{"formula": "ScAgSn2Se4", "sg": "P2/m", "case": "Mn substituting for Ag, 1 in 4", "xc": "GGA-PBEsol", "remark": "doubtful: the moment doesn't fit the electron count, so bands are partly filled on this k-mesh", "computed gap between filled and empty levels [eV]": 0.000}
{"formula": "MgMnBi2S4Cl2", "sg": "C2/m", "xc": "r²SCAN", "remark": "not the ground state", "largest spin moment on one atom [μB]": 4.446}
{"formula": "CeTi2O6 (10-11)", "sg": "P-31m", "case": "13.0 Å thin film", "xc": "r²SCAN", "surface energy [J/m2]": 0.82}
{"formula": "CrFeSb4", "sg": "P2/m", "xc": "r²SCAN", "volume [Å³/atom]": 22.1}
{"formula": "Pd3In2As (100)", "sg": "Cmc21", "case": "17.4 Å thin film", "xc": "HSE", "remark": "doubtful: the cells may differ in a second way, such as a distortion that only some of them made, so their differences needn't come from the stated change", "density of states within about 0.2 eV of the Fermi level [states/eV per atom]": 0.276}
{"formula": "Cd2HgZn3S6", "sg": "Pm", "xc": "OFR2", "computed widest gap near the Fermi level [eV]": 1.006, "computed gap between filled and empty levels [eV]": 1.006}
{"formula": "Zr3Ta4C7", "sg": "C2/m", "case": "Sc substituting for Zr (site 1 of 2), 1 in 9", "xc": "r²SCAN", "density of states within about 0.4 eV of the Fermi level [states/eV per atom]": 0.241}
{"formula": "WMoS3Se", "sg": "Pmn21", "case": "ultrathin sheet, 1-layer", "xc": "HSE06+D3", "computed band gap [eV]": 2.29}
{"formula": "CaZrFe4Si4", "sg": "P4/mmm", "xc": "r²SCAN", "remark": "doubtful: it relaxed to a cell whose proportions differ from the given one's by over 8%", "density of states within about 0.4 eV of the Fermi level [states/eV per atom]": 0.454, "spin polarisation near the Fermi level [%]": -8.38, "largest spin moment on one atom [μB]": 2.568}
{"formula": "Ag5Se (10-10)", "sg": "P-62m", "case": "17.5 Å thin film", "xc": "HISS", "remark": "doubtful: it includes the strain energy of another functional's geometry", "surface energy [J/m2]": 0.45}
{"formula": "NbWS2Se2", "sg": "P3m1", "case": "neutral Se vacancy defect (Vac_Se) (site 4 of 4), 48-atom supercell, elemental reference states", "xc": "HSE", "remark": "doubtful: it includes the strain energy of another functional's geometry", "formation energy [eV]": 1.79}
{"formula": "BaZrO3", "sg": "I4/mcm", "experiment": "BaZrO3 (cubic, Pm-3m): density = 6.26 g/cm³ (theoretical density)", "xc": "HSE", "lattice constant a [Å]": 5.928, "lattice constant c [Å]": 8.389, "density [g/cm³]": 6.231, "mean distance to the nearest neighbour [Å]": 2.260, "mean distance from Ba to its 12 nearest neighbours [Å]": 2.965}
{"formula": "CrAsSe (001)", "sg": "P213", "case": "6.0 Å thin film", "xc": "GGA-PBEsol", "largest spin moment on one atom [μB]": 2.727}
{"formula": "Zr5Ag", "sg": "P4/mmm", "xc": "r²SCAN", "formation energy [eV/atom]": -0.02}
{"formula": "NaYP2S6", "sg": "P-1", "case": "neutral P vacancy defect (Vac_P) (site 1 of 2), supercell size: 40 atoms", "xc": "r²SCAN", "net spin moment of the cell [μB]": 1, "largest spin moment on one atom [μB]": 0.219}
{"formula": "CdHg2Se3", "sg": "Cmc21", "xc": "vdW-DF2", "volume [Å³/atom]": 31.9}